•N≡Si2Ga center near the Si3N4 interface with polar GaN surfaces, 1.3 Å into the amorphous Si3N4 from interface 1, the Ga face, (0001), of GaN against Si3N4, total charge 0, reaction: N• + H2 → N-H + H by RPBE (remark: one path at one site in one model; the start was held apart, and is no minimum; the H2 is bound to the site; the released atom ends up bonded, not free; a doubtful saddle; no saddle lies above both ends; not checked against measurements) => activation barrier in the forward direction 0.00 eV
SiO2/Si(001) (model 2), Si dangling bond (backed by three Si, a model of the Pb1 centre) near the interface, 1.1 Å into the Si from interface 2, total charge -1, reaction: Si-H + H in a bond of the channel → bare Si + H2 by HSE06 (remark: one path at one site in one model; the bonds that change differ from those named; this method missed its lab check) => activation barrier in the forward direction 0.68 eV, backward barrier 0.70 eV, energy of reaction (final minus initial state) -0.02 eV
undercoordinated C atom with three Si neighbours near the interface of 4H-SiC/SiO2 on the polar faces of the 4H-SiC, 0.8 Å into the 4H-SiC from interface 2, the C face, (000-1), of 4H-SiC against SiO2, total charge 0, reaction: C-H + H2O → C-OH + H2 by r2SCAN+rVV10 (remark: one path at one site in one model; not checked against measurements) => activation barrier in the forward direction 4.06 eV, backward barrier 1.80 eV, energy of reaction (final minus initial state) 2.26 eV
an O vacancy near the interface of SiO2 on Si0.75Ge0.25(001) strained to Si, 0.1 Å into the amorphous SiO2 from interface 1, total charge 0, reaction: Si-Si + H2O → Si-OH + H-Si by HSE06 (remark: one path at one site in one model; not checked against measurements) => activation barrier in the forward direction 1.50 eV, backward barrier 2.68 eV, energy of reaction (final minus initial state) -1.18 eV
regular O atom near the a-SiO2/a-InGaZnO4 interface, 2.2 Å into the amorphous InGaZnO4 from interface 1, total charge +1, reaction: O-H → H on another O, sought towards the channel's middle by HISS (remark: one path at one site in one model; not checked against measurements) => activation barrier in the forward direction 0.67 eV
N vacancy near the interface of Si3N4 deposited on the polar faces of Al0.25Ga0.75N, 1.2 Å into the amorphous Si3N4 from interface 1, the metal face, (0001), of Al0.25Ga0.75N against Si3N4, total charge +2, reaction: H in the N vacancy → the vacancy + H on a nearby anion by r2SCAN (remark: one path at one site in one model; a higher saddle may be missing; more than one step, with one saddle converged; not checked against measurements) => activation barrier in the forward direction 2.52 eV